First-principles data

| formula | space group | case | method | remark | result |
|---|---|---|---|---|---|
| B3LaO6 | C2/c, no. 15 | conduction electrons | r2SCAN+SOC | The electrons are so heavy that they may hop rather than move in bands, which the calculation assumes | thermopower S with 1e+18 carriers/cm³ at 600 K -912 μV K⁻¹; thermopower S with 1e+19 carriers/cm³ at 600 K -714 μV K⁻¹; thermopower S with 1e+20 carriers/cm³ at 600 K -516 μV K⁻¹; thermopower S with 1e+21 carriers/cm³ at 600 K -317 μV K⁻¹ |
| monoclinic KO8W2Y | - | valence-band holes | HSE06+SOC | The holes are so heavy that they may hop rather than move in bands, which the calculation assumes | thermopower S with 1e+18 carriers/cm³ at 600 K 800 μV K⁻¹; thermopower S with 1e+19 carriers/cm³ at 600 K 602 μV K⁻¹; thermopower S with 1e+20 carriers/cm³ at 600 K 403 μV K⁻¹; thermopower S with 1e+21 carriers/cm³ at 600 K 206 μV K⁻¹ |
| Ba4Nb2WO12 | R3m | electrons | HSE06+SOC | - | thermopower S with 1e+18 carriers/cm³ at 600 K -650 μV K⁻¹; thermopower S with 1e+19 carriers/cm³ at 600 K -453 μV K⁻¹; thermopower S with 1e+20 carriers/cm³ at 600 K -264 μV K⁻¹; thermopower S with 1e+21 carriers/cm³ at 600 K -140 μV K⁻¹ |
| Ba2ScGaO5 | Imma | holes | HSE06+SOC | - | thermopower S with 1e+18 carriers/cm³ at 600 K 718 μV K⁻¹; thermopower S with 1e+19 carriers/cm³ at 600 K 520 μV K⁻¹; thermopower S with 1e+20 carriers/cm³ at 600 K 324 μV K⁻¹; thermopower S with 1e+21 carriers/cm³ at 600 K 139 μV K⁻¹ |
| Ga2Te5 | Cmc21 | electrons | r2SCAN+SOC | The undoped crystal's own electrons and holes change the coefficient by 10 μV/K or more up to 10¹⁹ per cm³ at 900 K, and the second set's often at heavier doping and lower temperature too. Those values hang on the gap, and on giving electrons and holes the same relaxation time. r2SCAN usually makes a gap too narrow. HSE06 gives these bands a gap of 1.12 eV | thermopower S with 1e+18 carriers/cm³ at 600 K -615 μV K⁻¹; thermopower S with 1e+19 carriers/cm³ at 600 K -418 μV K⁻¹; thermopower S with 1e+20 carriers/cm³ at 600 K -222 μV K⁻¹; thermopower S with 1e+21 carriers/cm³ at 600 K -43 μV K⁻¹ |
| BaCu2F8 | C2, no. 5 | valence-band holes | HSE06+SOC | The holes are so heavy that they may hop rather than move in bands, which the calculation assumes | thermopower S with 1e+18 carriers/cm³ at 600 K 787 μV K⁻¹; thermopower S with 1e+19 carriers/cm³ at 600 K 589 μV K⁻¹; thermopower S with 1e+20 carriers/cm³ at 600 K 390 μV K⁻¹; thermopower S with 1e+21 carriers/cm³ at 600 K 191 μV K⁻¹ |
| BaCa(BO3)F | Cm | electrons | HSE06+SOC | - | thermopower S with 1e+18 carriers/cm³ at 600 K -504 μV K⁻¹; thermopower S with 1e+19 carriers/cm³ at 600 K -308 μV K⁻¹; thermopower S with 1e+20 carriers/cm³ at 600 K -133 μV K⁻¹ |
| AgIO4 | I4_1/a, no. 88 | valence-band holes | HSE06+SOC | - | thermopower S with 1e+18 carriers/cm³ at 600 K 800 μV K⁻¹; thermopower S with 1e+19 carriers/cm³ at 600 K 602 μV K⁻¹; thermopower S with 1e+20 carriers/cm³ at 600 K 404 μV K⁻¹; thermopower S with 1e+21 carriers/cm³ at 600 K 206 μV K⁻¹ |
| BiNbO4 | C2/c | electrons | r2SCAN+SOC | - | thermopower S with 1e+18 carriers/cm³ at 600 K -742 μV K⁻¹; thermopower S with 1e+19 carriers/cm³ at 600 K -544 μV K⁻¹; thermopower S with 1e+20 carriers/cm³ at 600 K -348 μV K⁻¹; thermopower S with 1e+21 carriers/cm³ at 600 K -165 μV K⁻¹ |
| Au2F12Sr | P-4m2, no. 115 | valence-band holes | HSE06+SOC | The holes are so heavy that they may hop rather than move in bands, which the calculation assumes | thermopower S with 1e+18 carriers/cm³ at 600 K 784 μV K⁻¹; thermopower S with 1e+19 carriers/cm³ at 600 K 585 μV K⁻¹; thermopower S with 1e+20 carriers/cm³ at 600 K 388 μV K⁻¹; thermopower S with 1e+21 carriers/cm³ at 600 K 195 μV K⁻¹ |
| CdHgSe2 | Cm, no. 8 | valence-band holes | r2SCAN+SOC | The undoped crystal's own electrons and holes change the coefficient by 10 μV/K or more up to 10¹⁹ per cm³ at 300 K, up to 10¹⁹ at 600 K and up to 10²⁰ at 900 K, and the second set's often at heavier doping and lower temperature too. Those values, of which some even have their sign reversed, hang on the gap, and on giving electrons and holes the same relaxation time. r2SCAN usually makes a gap too narrow. HSE06 gives these bands a gap of 0.54 eV | thermopower S with 1e+18 carriers/cm³ at 600 K -80 μV K⁻¹; thermopower S with 1e+19 carriers/cm³ at 600 K 162 μV K⁻¹; thermopower S with 1e+20 carriers/cm³ at 600 K 216 μV K⁻¹; thermopower S with 1e+21 carriers/cm³ at 600 K 92 μV K⁻¹ |
| C9H6O7Sr | P-1, no. 2 | conduction electrons | HSE06+SOC | The electrons are so heavy that they may hop rather than move in bands, which the calculation assumes | thermopower S with 1e+18 carriers/cm³ at 600 K -714 μV K⁻¹; thermopower S with 1e+19 carriers/cm³ at 600 K -516 μV K⁻¹; thermopower S with 1e+20 carriers/cm³ at 600 K -316 μV K⁻¹; thermopower S with 1e+21 carriers/cm³ at 600 K -104 μV K⁻¹ |
| RbNdTe2 | R-3m | holes | r2SCAN+SOC | - | thermopower S with 1e+18 carriers/cm³ at 600 K 509 μV K⁻¹; thermopower S with 1e+19 carriers/cm³ at 600 K 314 μV K⁻¹; thermopower S with 1e+20 carriers/cm³ at 600 K 145 μV K⁻¹; thermopower S with 1e+21 carriers/cm³ at 600 K 53 μV K⁻¹ |
| AlHf2Ni2Sb | I-42d, no. 122 | valence-band holes | HSE06+SOC | - | thermopower S with 1e+18 carriers/cm³ at 600 K 333 μV K⁻¹; thermopower S with 1e+19 carriers/cm³ at 600 K 521 μV K⁻¹; thermopower S with 1e+20 carriers/cm³ at 600 K 332 μV K⁻¹; thermopower S with 1e+21 carriers/cm³ at 600 K 152 μV K⁻¹ |
| F2In | C2/c, no. 15 | conduction electrons | HSE06+SOC | - | thermopower S with 1e+18 carriers/cm³ at 600 K -500 μV K⁻¹; thermopower S with 1e+19 carriers/cm³ at 600 K -304 μV K⁻¹; thermopower S with 1e+20 carriers/cm³ at 600 K -128 μV K⁻¹ |
| SrAlSiN3 | P21 | electrons | HSE06+SOC | - | thermopower S with 1e+18 carriers/cm³ at 600 K -680 μV K⁻¹; thermopower S with 1e+19 carriers/cm³ at 600 K -482 μV K⁻¹; thermopower S with 1e+20 carriers/cm³ at 600 K -293 μV K⁻¹; thermopower S with 1e+21 carriers/cm³ at 600 K -133 μV K⁻¹ |